Calculated properties

Within PET-OMAD-S (machine-learned potential), In₅GaAs₂Bi₄ (space group #5) is found to have a volume of 33.3 A^3/atom.

Within hybrid DFT (HSE06), Pb6CdS7 (space group I4/mmm) is found to have a volume of 26.0 A^3/atom.